Calculated properties

Crystal  System  Theory  Remark  ¹¹⁵In C_Q [MHz]  ηQ
non-crystalline In-Ga oxide of metal composition In:Ga = 3:1  In atom (bonded to 5 O and 1 H; to 6 O without the defect; 2.16 Å from the defect) at an O vacancy holding one H (charge +1; as H on metal; the missing O was bonded to 4 In; nearest metals In at 2.0 Å, In at 2.4 Å, In at 2.5 Å, In at 2.6 Å and In at 3.2 Å)  DFT (r2SCAN)  such values missed their lab check, which had only other elements; a learned potential made the glass  171  0.45